Bi2Os2O7 (space group Fd-3m) | r²SCAN (remark: doubtful) | min. Os–1NN distance: 2.005 Å | maximum first-shell bond length around osmium: 2.005 Å